According to r²SCAN + transition-state theory with a kT/h prefactor, a Si dangling bond (backed by three O) near the interface of SiO2 on Si0.75Ge0.25(001) strained to Si (3.6 Å into the amorphous SiO2 from interface 2, total charge 0, reaction: Si-H + H2O → Si-OH + H2) (remark: one path at one site in one model; the products have a lower arrangement; not checked against measurements) has a log10 k_−1 (k_−1 in s⁻¹, reverse step, ZPE-corrected) at 125 °C of -12.6 and a log10 k_−1 (k_−1 in s⁻¹, reverse step, ZPE-corrected) at 400 °C of -2.0.
At the HSE06 + transition-state theory with a kT/h prefactor level, near-interfacial V_O in an amorphous Al₂O₃/In₃GaZn₂O₈ bilayer, both layers amorphous (2.1 Å into the amorphous Al2O3 from interface 2, total charge +2, reaction: H in the O vacancy + H on a nearby anion → the vacancy + H2) (remark: one path at one site in one model; not checked against measurements) shows a log10 k_−1 (k_−1 in s⁻¹, reverse step, ZPE-corrected) at 125 °C of 3.2 and a log10 k_−1 (k_−1 in s⁻¹, reverse step, ZPE-corrected) at 400 °C of 7.4.
At the HSE06 + transition-state theory with a kT/h prefactor level, a regular O atom near the interface of amorphous Al2O3 on amorphous InGaZn4O7 (0.2 Å into the amorphous Al2O3 from interface 1, total charge +1, reaction: O-H → H on another O, sought towards the channel's middle) (remark: one path at one site in one model; not checked against measurements) shows a log10 k_−1 (k_−1 in s⁻¹, reverse step, ZPE-corrected) at 125 °C of -1.6 and a log10 k_−1 (k_−1 in s⁻¹, reverse step, ZPE-corrected) at 400 °C of 4.6.
According to r²SCAN + transition-state theory with a kT/h prefactor, near-interfacial V_O in an amorphous ZrO₂/SiO₂ bilayer, both layers amorphous (2.7 Å into the amorphous ZrO2 from interface 1, total charge +1, reaction: H in the O vacancy → the vacancy + H on a nearby anion) (remark: one path at one site in one model; the products have a lower arrangement; not checked against measurements) has a log10 k_−1 (k_−1 in s⁻¹, reverse step, ZPE-corrected) at 125 °C of 8.9 and a log10 k_−1 (k_−1 in s⁻¹, reverse step, ZPE-corrected) at 400 °C of 10.8.
At the HISS + transition-state theory with a kT/h prefactor level, a near-interface Si dangling bond with two O and one Si back-bonds at SiO₂ on Si(001) (model 2) (0.9 Å into the amorphous SiO2 from interface 1, total charge +1, reaction: Si-H → bare Si + H in a nearby bond) (remark: one path at one site in one model; the same calculation in HSE06 missed its lab check) shows a log10 k_−1 (k_−1 in s⁻¹, reverse step, ZPE-corrected) at 125 °C of 5.3 and a log10 k_−1 (k_−1 in s⁻¹, reverse step, ZPE-corrected) at 400 °C of 8.6.
At the HISS + transition-state theory with a kT/h prefactor level, a near-interface trivalent carbon defect (C in place of a top-layer Si, bound to three C) in model 4 of the polar-face SiO₂/4H-SiC stack (0.9 Å into the 4H-SiC from interface 1, the Si face, (0001), of 4H-SiC against SiO2, total charge 0, reaction: C-H + H2O → C-OH + H2) (remark: one path at one site in one model; the products have a lower arrangement; not checked against measurements) shows a log10 k_−1 (k_−1 in s⁻¹, reverse step, ZPE-corrected) at 125 °C of -14.0 and a log10 k_−1 (k_−1 in s⁻¹, reverse step, ZPE-corrected) at 400 °C of -2.8.
According to RPBE + transition-state theory with a kT/h prefactor, a regular Al-O bond near the interface of Al2O3 on As-terminated In0.5Ga0.5As(001) (1.0 Å into the amorphous Al2O3 from interface 1, the upper As-terminated (001) face of In0.5Ga0.5As against Al2O3, total charge 0, reaction: Al-O + H2O → Al-OH + H-O) (remark: one path at one site in one model; the bonds that change differ from those named; not checked against measurements) has a log10 k_−1 (k_−1 in s⁻¹, reverse step, ZPE-corrected) at 125 °C of -16.7 and a log10 k_−1 (k_−1 in s⁻¹, reverse step, ZPE-corrected) at 400 °C of -4.4.
According to HSE06 + transition-state theory with a kT/h prefactor, oxygen vacancy (V_O) close to the interface between amorphous SiO₂ and amorphous InGaZnO₄ (model 2) (1.2 Å into the amorphous InGaZnO4 from interface 1, total charge 0, reaction: the O vacancy + H2 → 2 H on its cations) (remark: one path at one site in one model; an end point may not be fully relaxed; the products have a lower arrangement; not checked against measurements) has a log10 k_−1 (k_−1 in s⁻¹, reverse step, ZPE-corrected) at 125 °C of 2.0 and a log10 k_−1 (k_−1 in s⁻¹, reverse step, ZPE-corrected) at 400 °C of 6.7.
At the HSE06 + transition-state theory with a kT/h prefactor level, Si dangling bond back-bonded to two Si and one O near the interface of the HfO₂/SiO₂/Si(001) stack (0.6 Å into the Si from interface 1, the upper (001) face of Si against SiO2, total charge 0, reaction: Si-H → bare Si + H in a nearby bond) (remark: one path at one site in one model; the products have a lower arrangement; this method missed its lab check) shows a log10 k_−1 (k_−1 in s⁻¹, reverse step, ZPE-corrected) at 125 °C of 5.1 and a log10 k_−1 (k_−1 in s⁻¹, reverse step, ZPE-corrected) at 400 °C of 8.5.
At the r²SCAN + transition-state theory with a kT/h prefactor level, an O vacancy near the interface of amorphous Al2O3 on amorphous InGa3Zn2O8 (0.3 Å into the amorphous InGa3Zn2O8 from interface 1, total charge 0, reaction: the O vacancy + H2 → 2 H on its cations) (remark: one path at one site in one model; the products have a lower arrangement; not checked against measurements) shows a log10 k_−1 (k_−1 in s⁻¹, reverse step, ZPE-corrected) at 125 °C of 4.7 and a log10 k_−1 (k_−1 in s⁻¹, reverse step, ZPE-corrected) at 400 °C of 8.3.
At the r²SCAN + transition-state theory with a kT/h prefactor level, regular network O atom close to the interface of amorphous HfO₂ on amorphous InGaZnO₄ (4.0 Å into the amorphous InGaZnO4 from interface 1, total charge +1, reaction: O-H → H on another O, sought towards the channel's middle) (remark: one path at one site in one model; may include a change elsewhere in the stack; not checked against measurements) shows a log10 k_−1 (k_−1 in s⁻¹, reverse step, ZPE-corrected) at 125 °C of 5.1 and a log10 k_−1 (k_−1 in s⁻¹, reverse step, ZPE-corrected) at 400 °C of 8.5.
According to r²SCAN + transition-state theory with a kT/h prefactor, an N dangling bond (backed by three Ga) near the interface of SiO₂ on the polar faces of GaN (1.0 Å into the GaN from interface 2, the N face, (000-1), of GaN against SiO2, total charge 0, reaction: N• + H2 → N-H + H) (remark: one path at one site in one model; the products have a lower arrangement; not checked against measurements) has a log10 k_−1 (k_−1 in s⁻¹, reverse step, ZPE-corrected) at 125 °C of 2.1 and a log10 k_−1 (k_−1 in s⁻¹, reverse step, ZPE-corrected) at 400 °C of 6.8.